amorphous SiO2 with 4.1 OH per nm², dichlorobis(cyclopentadienyl)hafnium adsorbed, 1.45 nm² cell, gas at 10 Pa
functional: transition-state theory on rev-vdW-DF2//r2SCAN+rVV10
remark: not checked against measurements; one patch of a glass that a learned potential made; the reference surface relaxed to a lower form; the slab has a lower form
log10 θeq of the intact molecule at 250 °C, neglecting reactions: -3.6

H_i defect in amorphous In-Zn oxide, cation ratio In:Zn = 1:3, structure 1, 153 atoms per cell
functional: DFT-r2SCAN
remark: a learned potential made the glass; not checked against measurements; the RPA puts such levels lower in energy
E_CBM − ε(+1/-1) for the lowest-energy site at each q (hydride only at q = -1): -1.27 eV

aqueous cleavage of the Ge-O bond of GeH(GeH3)2-OH (a cluster model of germanium) by HF with H3O⁺, reactants plus 3 explicit H2O, preformed etchant complex conc. 1 M, associative mechanism
functional: LC-ωPBE-D3(BJ)/SMD//B3LYP-D4
remark: this method missed its lab check; the change with temperature is unreliable; rough, as its top isn't a saddle
log10 of the Eyring rate constant per bond (s⁻¹) at 80 °C and 1 M preassociated etchant: 9.5

threefold-coordinated Si atom with three O neighbors and a dangling bond in the vicinity of the nitrided-SiO2/Si(001) interface, 5.8 Å into the amorphous SiO2 from interface 1, total charge 0, reaction: Si-H → bare Si + H on a nearby anion
functional: r2SCAN + harmonic transition-state theory
remark: one path at one site in one model; only H's modes are counted; no tunnelling; the same calculation in HSE06 missed its lab check
kH/kD for the forward reaction at 125 °C: 2.3
kH/kD for the forward reaction at 400 °C: 1.8
kr,H/kr,D at 125 °C: 4.1
kr,H/kr,D at 400 °C: 2.5

tetragonal Hf0.5Zr0.5O2 in P42/nmc with La at 6.25% and Ge at 3.12% of the cation sites and O vacancies at 1.56% of the O sites for charge neutrality, zero pressure, one Zr15Hf14La2GeO63 SQS
functional: DFT-HSE06
remark: not checked against measurements
average high-frequency dielectric constant ε∞: 4.53

Co in P63/mmc, free-standing 0.49 nm thick (11-20) film, 4 atomic layers
functional: RPBE on rescaled PBEsol geometries
N(EF): 1.08 states/(eV atom)

reactant complex of the gas-phase reaction Hf(CH3O)(MeCp)2(CH3) + SiH3OH → Hf(OSiH3)(MeCp)2(CH3) + CH3OH, singlet; second reactant: a molecular model of a lone silanol, in its smallest model; surface modeled: silica
functional: ωB97M-V//ωB97X-D3(BJ)
remark: not checked against measurements
relative enthalpy ΔH at 298 K (isolated reactants taken as zero): -38.1 kJ/mol

the reaction CH3C(CH3)NCCH2* → CH3C(CH3)NC* + CH2* on Ni/Si-terminated NiSi(111)
functional: rev-vdW-DF2
remark: this method missed its lab check
activation barrier relative to the adsorbed reactant: 0.76 eV

pristine Ru(0001), reaction BuCN → C5H8N* + H* (by C-H scission; BuCN = pentanenitrile), A = 1.01 nm² per cell
functional: rev-vdW-DF2//r2SCAN+rVV10
remark: r2SCAN+rVV10 missed its lab check on barriers
ΔE‡ (from the adsorbed state): 0.74 eV
transition-state energy referenced to the reactants at infinite separation: -1.41 eV

zinc-blende SiGe, N-for-Si substitution (N_Si), ordered compound, not a random alloy, M_tot(q = +1) = 0 μB, M_tot(q = 0) = 1 μB
functional: DFT-HSE06
remark: from an extrapolated curve; such barriers missed their lab check, and real ones can be far lower
classical electron capture barrier at charge +1 from the configuration coordinate diagram: 2.02 eV

WO2I⁺ + I + 2e⁻ channel in electron ionization of gaseous WO2I2
functional: CCSD(T)//ωB97X-D3(BJ)
remark: not checked against measurements; some of this molecule's thresholds have a large triples correction
thermodynamic threshold energy at 0 K: 12.21 eV

ZrO2, polar orthorhombic phase (Pca21), (011) film, +3% biaxial strain, single domain, axis 1 = long axis, axis 3 ∥ P (fluorite reference)
functional: DFT (LDA)
remark: not checked against measurements
clamped-film piezoelectric coefficient d33,f along the film normal: -3.52 pm/V